Calculations on ordered Cd$_{0.5}$Zn$_{0.5}$ [Fd$\bar{3}$m] with DFT-PBE yield a V/N of 19 Å^3/atom.